Crystal, Space group, Functional, Result
Ca5As4, Cmce, r²SCAN+rVV10, valence-band separation Ev1 − Ev2 0.35 eV
C2H8INS, P21/c, r²SCAN+rVV10, abs(CQ) for S 39.3 MHz; S NQR frequency ν_NQR (highest line) 21.1 MHz; EFG tensor eigenvalue Vzz for I 7.99 ×10²¹ V/m²; electric field gradient asymmetry η at the iodine nucleus 0.80; abs(CQ) for I 133 MHz; I NQR frequency ν_NQR (highest line) 36.3 MHz
Pd3FeSc4, P4/mmm, DFT (r2SCAN), d ln μ/d ln V of the magnetic moment μ 2.01; inverse volume compressibility 103 GPa
RuAgF6, P-31c, DFT (r2SCAN), elastic shear modulus 6.6 GPa; elastic modulus 17.4 GPa; Poisson's ratio ν 0.32; volumetric mass density 4.56 g/cm^3; inverse volume compressibility 16.4 GPa; universal anisotropy index (5G_V/GR + KV/KR − 6) 3.8
Ga2CuLa, Cmmm, DFT (r2SCAN), intraband plasma frequency 4.58 eV; r.m.s. Fermi speed 5.04 ×10⁵ m/s; electrical resistivity times electron MFP 12.7 ×10⁻¹⁶ Ω m²; plasma frequency along the direction where it is lowest 3.67 eV; largest principal plasma frequency 5.15 eV; electrical resistivity times electron mean free path (ρ·λ) for transport along the best axis 10.1 ×10⁻¹⁶ Ω m²
CaK2P4O12, I-4, hybrid DFT (HSE06), theoretical band gap 7.72 eV
MoSi2-type Al2Fe, -, DFT (r2SCAN), magnetization M 0.00 μ_B/atom
Ti2NiCaO6, C2/c, r²SCAN+U, me* 11.00 m0
Ga2PtPdBa, I-4m2, DFT (r2SCAN), average Ba Bader charge 1.30 e; average Pd Bader charge -0.59 e; average Pt Bader charge -1.08 e; average Ga Bader charge 0.19 e
CaLaN, P3m1, r²SCAN+rVV10, density of states at the Fermi energy 0.65 per eV per atom
AuCu2Ca2, C2/m, DFT (r2SCAN), L* value 81; CIELAB a* -1; CIELAB yellow-blue coordinate b* 4; C* 4
Sr2MgAu4Si3, P-4m2, DFT (r2SCAN), width of the hyperbolic frequency range 0.00 eV; mean interband ε″ (800–2500 nm) 21